Computed values

compound  case  theory  remark  relative phase energy E − E(rutile) [meV per formula unit]
anatase-type TiO2 with Zr occupying 3 of the Ti sites in 8 formula units  single quasi-random supercell, zero stress  HSE06 on r2SCAN+rVV10 geometries  the same calculation in r2SCAN+rVV10 missed its lab check; these methods wrongly put other TiO2 phases below rutile  -100.4